First-principles data

A sheet of In4Se3S [Pmn21] (1 layer) was studied in PBE+D3(BJ) (remark: doubtful), where its conduction band minimum below the vacuum level equals 4.44 eV.

A neutral Te vacancy defect (Vac<sub>Te</sub>) in ordered PbTe<sub>0.5</sub>S<sub>0.5</sub> [R-3m, No. 166] (28-atom supercell, referenced to the pure elements) was studied in GGA-PBEsol, where its formation energy E<sub>f</sub> equals 2.06 eV.

Within GGA-PBEsol, the (111) surface of cubic magnesium germanide (11.0 Å thick film) is found to have a calculated lowest direct band-gap energy E<sub>dir</sub> of 0.785 eV. As measured, bulk Mg2Ge (antifluorite, Fm-3m) has a smallest direct gap of 1.64 eV (E0 transition at k = 0, tentative assignment, electroreflectance).

Within GGA-PBEsol, ordered Zn<sub>0.25</sub>Cd<sub>0.75</sub>O [Pm-3m, No. 221] is found to have a density of states N(E) averaged over approximately E<sub>F</sub> ± 0.4 eV of 0.047 states/eV per atom.